crystal; symmetry; system; theory; remark; ionization potential (IP) [eV]
ordered W0.5Mo0.5O3; Pmn2_1; 2D slab, 1 monolayer; DFT-r2SCAN; doubtful; 8.56